Simulation summary

PBEsol run on LiNbO3-type ZnGeO3 [R3c] finished: static dielectric constant = 18.5
PBE run on RuIn3(0 0 1) surface [P42/mnm], 11.1-Å-thick slab finished: E_surf = 1.25 J/m²